DFT results

Ir (Fm-3m), [010] step on the (100) surface, unreconstructed, monatomic height by r2SCAN+rVV10 on rescaled PBEsol geometries (remark: this method missed its lab check; not converged with the slab's thickness or the k-mesh) → step energy per unit length normalized to that of the step along [011] 1.75
Mo (Im-3m), ledge along [0-11] characteristic of vicinal planes tilted towards (100) from the (211) face, unreconstructed, monatomic height by RPBE on rescaled PBEsol geometries (remark: the same calculation in r2SCAN+rVV10 missed its lab check; not converged with the slab's thickness or the k-mesh; depends on the convention for the terraces' area, here their perpendicular projection) → step energy per unit length normalized to that of the step along [-111] 1.43